tetragonal TaAlGe (I4mm, no. 107) by HSE06 -> mean density of states in a window of roughly ±0.2 eV centred on EF 0.574 states/eV per atom, mean Fermi velocity ⟨vF⟩ 4.923 10⁵ m/s, C11 52.80 GPa, C12 279.8 GPa, C13 106.4 GPa, C33 262.7 GPa